Computed values

With RPBE, we obtain for sigma-9 (114)[1$\bar{1}$0] symmetric tilt grain boundary in bcc Mo containing Sb (solute coverage of one atom per 0.84 nm²) (remark: only its sign in r2SCAN was checked against measurements) a free-surface minus interface segregation energy per solute atom (Rice-Wang, negative = embrittling), with the solute at its as-cleaved surface site of -1.53 eV.